Computed values

Within HSE, a Fe substitutional on C in 4H-SiC (P63mc, hexagonal) (lattice site of multiplicity 2 and Wyckoff letter a, bonded to 4 Si, bond lengths averaging 1.89 Å) is found to have a distance from the Fe atom to its nearest neighbour, Si (charge 0) of 2.05 Å, a displacement of the Fe atom from the lattice site (charge 0) of 1.12 Å, a distance from the Fe atom to its nearest neighbour, C (charge -2) of 2.06 Å and a displacement of the Fe atom from the lattice site (charge -2) of 1.71 Å.

A Mg substitutional on Cu in tetragonal CuAl2 (I4/mcm, tetragonal) (Δμ_i ≤ 0 and vacancy E_f ≥ 0 as the only bounds on the rich limits, no limits from other compounds) was studied in r²SCAN (remark: not checked against measurements), where its solution energy (Cu-rich, Mg from bulk Mg) equals 1.76 eV and its solution energy (Al-rich, Mg from bulk Mg) equals 1.28 eV.

Within rev-vdW-DF2, substitutional Ir at the Al site 2.1 Å below the Al/Ni-terminated NiAl(110) surface is found to have a height of Ir above the clean surface's top atoms of -2.12 Å, a displacement of Ir from the lattice site of 0.01 Å, a distance from Ir to the nearest Ni of 2.52 Å, a distance from Ir to the nearest Al of 2.76 Å, a Bader charge of Ir of -1.28 e and a largest displacement of a host atom of 0.17 Å.

[CeF2(H2O)6]⁺(aq) (dodecahedral, doublet) was studied in ωB97M-V/SMD//B3LYP-D4 with no outer waters, where its intrinsic atomic orbital charge on Ce equals 1.40 e, its mean intrinsic atomic orbital charge per F ligand equals -0.61 e, its mean intrinsic atomic orbital charge per water ligand equals 0.14 e, its intrinsic atomic orbital charge on the most positive H equals 0.425 e and its spin population on Ce equals 1.01.

adsorbed CH3I on Co/Si-terminated CoSi2(110) was studied in rev-vdW-DF2, where its zero-point energy change on adsorption equals 0.02 eV, its net Bader charge on the adsorbate equals 0.13 e, its work function change on adsorption (one adsorbate per 1.21 nm²) equals -0.64 eV and its highest harmonic wavenumber of the adsorbate equals 3103 cm-1.

an isolated Ga⁰–Pt⁰ atom pair (ΔE = E_pair − ΣE_atom, lowest electronic state identified) was studied in scalar-relativistic PBE0 (remark: not checked against measurements), where its interaction energy (0.8 Å apart) equals 487.2 eV and its interaction energy (0.9 Å apart) equals 297.0 eV.

orthorhombic YPt2Si (Pnma, orthorhombic) (r²SCAN geometry, cell setting with c < b < a) was studied in HSE, where its product ρλ of resistivity and mean free path (constant mean free path, along a) equals 38.0 ×10⁻¹⁶ Ω m², its product ρλ of resistivity and mean free path (constant mean free path, along b) equals 19.6 ×10⁻¹⁶ Ω m², its product ρλ of resistivity and mean free path (constant mean free path, along c) equals 25.4 ×10⁻¹⁶ Ω m² and its product ρλ of resistivity and mean free path (constant mean free path, from the conductivity's mean over directions) equals 25.7 ×10⁻¹⁶ Ω m².

A C substitutional on O neighboring H at an interstitial site in monoclinic HfO2 (O site surrounded by 3 Hf atoms averaging 2.08 Å away, m_tot(q = +2) = 1 μB, m_tot(q = +1) = 0 μB) was studied in DD-r2SCAN (remark: it has rearranged away from the named sites; one charge is never the lowest (negative U); the host also self-traps holes; such barriers missed their lab check, and real ones can be far lower), where its classical capture barrier from the configuration-coordinate curves (hole capture at charge +1) equals 0.69 eV and its Marcus capture barrier (hole capture at charge +1) equals 0.67 eV.

The reaction H* + H* → H2(g) (recombinative desorption; both atoms leave one Si atom) with both atoms from the first of two neighbouring top atoms that aren't dimerised (SiH-H and SiH-H) on H-covered Si(001)-2×1, strained by +1.5% in its plane (2.44 nm² cell) was studied in r2SCAN+rVV10 (remark: not checked against measurements; includes a rearrangement after desorption), where its desorption energy of the gaseous product equals -0.14 eV.

Within rev-vdW-DF2, interstitial H in the subsurface of Al-terminated RuAl(100) (H adlayer at 9.8 at./nm² (7 at./cell), most weakly held atom buried at its energetically preferred site 2.15–4.3 Å down, rest of the layer still on the surface) is found to have a largest displacement of a host atom (in the cell, from all its H atoms together) of 0.30 Å and a strain energy of the host lattice (in the cell, from all its H atoms together) of 0.88 eV.

the fourth transition state in the aqueous cleavage of the Si-N bond of Si(OSiH3)(NH2)2-NHSiH3 (a cluster model of silicon oxynitride) by HF (3 further explicit waters, etchant at 1 mol/L, associative path; at this point: H transfer) was studied in B3LYP-D4/C-PCM, where its Si-N distance (bond to the leaving group) equals 2.021 Å and its magnitude of the imaginary frequency equals 1012 cm-1.

the gas-phase reaction CFClBrI⁻ → CFBrI + Cl⁻ was studied in ωB97M-V//ωB97X-D3(BJ) (remark: not checked against measurements), where its dissociation energy at 0 K equals 1.23 eV.

the elementary step CH3C(O)O* + O* → CH2C(O)O* + OH* on Cu(111) was studied in rev-vdW-DF2 (remark: this method missed its lab check; no saddle was found on the path), where its energy of the proposed path's top above the separately adsorbed reactants equals 1.06 eV.

Within HSE06 on r2SCAN+rVV10 geometries, wurtzite-structure Al0.67Sc0.33N with 8.33% of its cation sites occupied by Ga ((0001) film, in-plane biaxial strain +3%, a single quasi-random Al28Sc16Ga4N48 configuration, best (lowest) unconstrained path found for reversing P in 48 f.u.) is found to have a theoretical band gap (at the transition state) of 3.40 eV.

Within LAK + Boltzmann transport with a constant relaxation time, hexagonal Zr5NiSb3 (P63/mcm, hexagonal) (r2SCAN-relaxed structure) (remark: the same calculation in r2SCAN missed its lab check on Hall coefficients for a constant mean free path; the mean Hall coefficient's sign depends on the scattering that is assumed; so anisotropic that a polycrystal's value can lie far from the mean) is found to have an ordinary weak-field Hall coefficient at 295 K (negative if electron-like) (field along a) of -0.057 ×10⁻¹⁰ m³/C, an ordinary weak-field Hall coefficient at 295 K (negative if electron-like) (field along c) of -8.31 ×10⁻¹⁰ m³/C and an ordinary weak-field Hall coefficient at 295 K (negative if electron-like) (averaged over directions) of -2.81 ×10⁻¹⁰ m³/C.

AbA-BcB-AbA-BcB-AbA-stacked 5-layer MoS2 (stacking order: bottom → top, anions: uppercase) was studied in rev-vdW-DF2 (remark: not checked against measurements), where its lattice constant (fixed at the lone layer's) equals 3.163 Å, its interlayer binding energy (per interface) equals 22.66 meV/Å², its electrostatic potential step (vacuum above minus below) equals 0.0 mV and its out-of-plane 2D polarization (positive upward) equals 0.000 pC/m.

Within RPBE on r2SCAN geometries, substitutional Ga solute on the Mo site at a coherent (112) twin boundary in cubic Mo (Im-3m, cubic) (remark: not checked against measurements) is found to have a segregation energy (on the site nearest the fault plane, negative if bound) of -0.004 eV and a segregation energy (on the lowest site near the fault, negative if bound) of -0.144 eV.

Within PBEsol on r2SCAN geometries, a vacant Ru site in amorphous Ru70Ta30 (sample mean, one value per site) (remark: not checked against measurements; a learned potential made the glass; sites were chosen for an easy hop of the host's atom) is found to have a barrier for a neighbouring Ru atom to hop in of 0.40 eV.

The reaction O-H* + Mo(NtBu)2(NMe2)2 → O-Mo(NtBu)(NHtBu)(NMe2)2* (Mo(NtBu)2(NMe2)2 = bis(tert-butylimido)bis(dimethylamido)molybdenum) on amorphous Al2O3 with 7.2 OH per nm² (2.22 nm² cell, gas at 10 Pa) was studied in transition-state theory on HSE06-D3(BJ)//r2SCAN+rVV10 (remark: r2SCAN+rVV10 missed its lab check on sticking probabilities; a lower path may exist; a proton moves first, over the path's highest saddle; includes a surface proton's move; one patch of a glass that a learned potential made; the product can fall back, so it assumes a further step that takes 1 s; the product is barely a minimum; the slab has a lower form), where its log10 of the net rate per site in s⁻¹, ignoring competing reactions (150 °C) equals -1.1, its log10 of the net rate per site in s⁻¹, ignoring competing reactions (250 °C) equals -4.7, its log10 of the net rate per site in s⁻¹, ignoring competing reactions (350 °C) equals -7.2 and its log10 of the net rate per site in s⁻¹, ignoring competing reactions (450 °C) equals -9.1.

an isolated Zn⁰–Tl⁰ atom pair (lowest-energy electronic solution found, classical scattering integral over the repulsive part of the pair potential, energy as E_CM) was studied in scalar-relativistic CCSD(T) (remark: not checked against measurements), where its momentum-transfer cross section (at 100 eV) equals 4.80 Å² and its momentum-transfer cross section (at 300 eV) equals 3.11 Å².

Within ωB97X-D3(BJ), the product complex for the gas-phase abstraction reaction RuF5 + SiH3 → RuF4 + SiH3F (quintet) is found to have an entropy at 298 K and 1 bar relative to the separated reactants of -117.0 J/(mol K), a total Hirshfeld charge on the first reactant's atoms of -0.27 e and a net spin population on the first reactant's atoms of 3.99.

Within PBE0-D3(BJ), gaseous AlBr3(thf) (thf: tetrahydrofuran) is found to have a dipole moment of 7.37 D, a HOMO energy of -7.73 eV, a theoretical HOMO-LUMO gap of 7.08 eV, a zero-point energy of 324.3 kJ/mol, a standard entropy at 298 K of 476 J/(mol K) and a harmonic wavenumber of the strongest infrared band of 452 cm-1.

Within r2SCAN ΔSCF on r2SCAN+rVV10 geometries, an N atom (in C9H24N3Zr; bonded to 2 C and Zr, and to Zr of the surface; one of 2 alike) of the adsorbed product of the step O-H* + Zr(NEtMe)4 → O-Zr(NEtMe)3* + HNEtMe on (-111)-oriented monoclinic ZrO2 after surface hydroxylation (4.5 × 10¹⁴ OH/cm² in bridging sites) (surface concentration Γ = 0.75 nm⁻²) (remark: not checked against measurements; the product may have lower forms) is found to have a core-level N 1s binding-energy shift (relative to N bonded to 2 C and Zr in gaseous Zr(NEtMe)4) of -0.20 eV, an initial-state part of the N 1s shift (relative to N bonded to 2 C and Zr in gaseous Zr(NEtMe)4) of 0.81 eV and a final-state (screening) part of the N 1s shift (relative to N bonded to 2 C and Zr in gaseous Zr(NEtMe)4) of -1.01 eV.

rhombohedral LiNbO3 (R3c, rhombohedral) (LiNbO3-type crystal, [0001] compressive loading, cell otherwise free to relax) was studied in r²SCAN (remark: not checked against measurements; approximate; only a few wavevectors were tested), where its true stress at the first instability (an elastic one) equals 34.2 GPa and its engineering compressive strain at the first instability equals 16.0 %.

Within ωB97M-V//ωB97X-D3(BJ), gaseous Ta(OEt)2 (name: diethoxotantalum) (remark: not checked against measurements; a ground state's spin is unsure) is found to have a vertical ionization energy of 6.85 eV, a vertical electron affinity of 0.17 eV, an adiabatic electron affinity of 0.29 eV and an anion vertical detachment energy of 0.40 eV.

The reaction Si-O + H2O → Si-OH + H-O of one molecule with one Si-O bond in amorphous Al2SiO5 (at one 1.57 Å bond picked for a low transition state, with the attacked Si bonded to 4 O, and the leaving O to 1 Si and 1 Al at an angle of 147° to the bond, with the molecule beside it, before it reacts) was studied in r2SCAN+rVV10 (remark: a learned potential made the glass; other bonds change too), where its distance from the attacked Si to the leaving O equals 1.59 Å, its distance from the attacked Si to the molecule's O equals 2.99 Å, its distance from the molecule's O to the transferred H equals 1.01 Å and its distance from the leaving O to the transferred H equals 1.62 Å.

Within HSE, wurtzite-structure Ga0.75Sc0.25N with 4.17% of its cation sites occupied by La (0 GPa, Ga34Sc12La2N48 quasirandom supercell, single configuration, one polar domain) (remark: not checked against measurements) is found to have an elastic constant C11 of 283 GPa, an elastic constant C12 of 135 GPa, an elastic constant C13 of 115 GPa, an elastic constant C33 of 252 GPa and an elastic constant C44 of 77 GPa.

P21/c monoclinic ZrO2 with cation-site Y (6.25%) and anion-site F (3.12%) (no applied stress, one SQS realization with cell contents Zr30Y2O62F2) was studied in DFT-LDA (remark: not checked against measurements), where its mean optical permittivity equals 5.16.

Within ωB97X-D3(BJ), gaseous GeMe3(iPr)⁺ (doublet, cation of: isopropyltrimethylgermane) is found to have a shortest Ge-C distance (center to ligand) of 1.924 Å, a longest Ge-C distance (center to ligand) of 2.319 Å, a smallest C-Ge-C angle of 100 degrees and a largest C-Ge-C angle of 117 degrees.

Sc(CH3C(O)CHC(CH2)O) adsorbed on Al/Sc-terminated Al3Sc(111) was studied in rev-vdW-DF2, where its net Bader charge on the adsorbate equals 0.06 e, its work function change on adsorption (one adsorbate per 1.16 nm²) equals -0.82 eV and its highest harmonic wavenumber of the adsorbate equals 3100 cm-1.

Within PBE0-D3(BJ)//ωB97X-D3(BJ), the gas-phase dissociative electron attachment e⁻ + SiEt(OMe)3 → SiEt(OMe)2 + OCH3⁻ (remark: not checked against measurements) is found to have a thermochemical threshold energy at 0 K of 3.55 eV.

Ru(acac)3 adsorbed on Ru(0001) precovered with 5.0 O per nm² (1.59 nm² cell, acac: acetylacetonate) was studied in RPBE//rev-vdW-DF2 (remark: the same calculation in rev-vdW-DF2 missed its lab check on clean surfaces), where its adsorption energy (negative if bound) equals 1.99 eV and its change in adsorption energy from the clean surface (positive if weaker) equals 0.94 eV.